formula; theory; remark; hop barrier on the terrace at the top of the step [eV]; diffusion barrier for hopping along the lower step edge [eV]; hopping barrier for interlayer transport down the step, measured from the upper-edge site [eV]; E_ES (hopping), descent saddle relative to terrace saddle [eV]; exchange barrier for interlayer transport down the step, measured from the upper-edge site [eV]; excess energy of the exchange-descent transition state over the terrace-diffusion transition state [eV]
single Cu adatom at an A-type step on Cu(111) with W in every other edge site; r2SCAN+rVV10; "this method missed its lab check on barriers; the slab's magnetism may be an artefact; the added element's arrangement is assumed"; 0.070; 0.381; 0.330; -0.037; 0.142; -0.225